According to a fit to the RPA's screening (on r²SCAN's bands), Cs2I5Br [Cm] has an inverse range of the screening of 1.11 Å⁻¹.

At the r²SCAN+rVV10 level, CaGeI4 [P21/m] shows an energy of formation of -1.07 eV/atom.

According to r2SCAN meta-GGA, La7Cu [P-6m2] has a volume of 35.9 Å³/atom.

At the r2SCAN meta-GGA level, MgLi2SiSe4 [I-4] shows a density of 3.34 g/cm³, an energy above competing phases of 1 meV/atom and a cohesive energy of 3.59 eV/atom.

At the r2SCAN meta-GGA level, Ti3Te [Pm-3m] shows an energy of formation of -0.33 eV/atom.

According to r2SCAN meta-GGA, LiBeAs [P4/nmm] has an electronic permittivity of 8.08, a lowest optical vibration at Γ of 123 cm⁻¹, a highest vibration at Γ, with the longitudinal shift of 571 cm⁻¹ and a polar coupling factor 1/ε∞ − 1/ε0 of 0.0576.

According to r2SCAN meta-GGA, CaLaNi2N2 [P-4m2] (remark: the magnetic order is undecided) has a net moment of 0.17 μB/atom.

At the r²SCAN+rVV10 level, Ca3GeSe4 [Pmn21] shows a mean mass of the heavier carrier of 0.29 mₑ.

According to r²SCAN+rVV10, PtIrLi2 [Pmm2] has an energy of formation of -0.38 eV/atom.

At the GW (G0W0 from r²SCAN) level, YCaLiN2 [P3m1] shows a calculated band gap of 3.02 eV.

At the r²SCAN+rVV10 level, CuGeI3 [P6322] shows an energy of formation of -0.13 eV/atom.

According to HSE06 hybrid DFT, YSr2SbO6 [Fm-3m] has a calculated least direct gap of 5.56 eV, a density of 5.61 g/cm³ and an energy above competing phases of 49 meV/atom.